crystal	functional	remark	result
Fm-3m Pt(111) on Pnma SrCaGe(001)	r²SCAN+rVV10	-	minimum interfacial distance 2.45 angstrom; interfacial dipole energy 3.36 eV
a-Ga$_{0.6}$Al$_{0.4}$O$_{1.5}$ gate dielectric on monolayer MoTe$_2$	r²SCAN with hybrid band edges	a learned potential made the glass; this method failed its lab check	ΔE$_c$ (barrier for electrons) 0.265 eV; ΔE$_v$ (barrier for holes) 3.745 eV
Cr(110) on LaInO3(001) (orthorhombic perovskite structure)	r²SCAN+rVV10	this method failed a lab check: a work of adhesion's change between two substrates	work of separation W$_{sep}$ 2.99 J/m²; W$_{adh}$ (upper limit 2 × metal surface energy) 2.99 J/m²; contact angle θ 93 deg
Pnma HfSi(210) on R-3c Ga2O3(01-12)	r²SCAN+rVV10	-	minimum interfacial distance 2.15 angstrom; interfacial dipole energy 0.36 eV
film of orthorhombic In$_4$Te$_3$ (100) on rhombohedral RbYS$_2$ (10$\bar{1}$4)	r²SCAN+rVV10	-	work of separation W$_{sep}$ 0.55 J/m²; minimum interfacial distance 2.59 angstrom; interfacial dipole energy 1.36 eV
La5Si3 on Si(111), with segregated Er	r²SCAN with HSE06 band edges	this method failed its lab check; 4f levels left out	Schottky barrier height for electrons 0.30 eV; Schottky barrier height for holes 0.82 eV
Fe$_3$Si/Si (110) interface	r²SCAN with HSE06 band edges	this method failed its lab check	Schottky barrier height for electrons 0.40 eV; Schottky barrier height for holes 0.72 eV
Ti$_2$Pd/SiGe (110) interface	r2SCAN	-	interface energy E$_{int}$ 0.03 J/m²